Computed values

We ran r2SCAN+rVV10 on monoclinic Cs3Ac2US6 (C2/m) and found that its hole effective mass at 4° from the a axis is 18 m₀.

We ran r2SCAN on tetragonal YMg2CBi (P4/mmm) and found that its optical absorption per unit volume of a small spherical particle in water between 400 and 700 nm is 11 μm²/μm³ and its optical absorption per unit volume of a small spherical particle in water between 700 and 1350 nm is 2.9 μm²/μm³.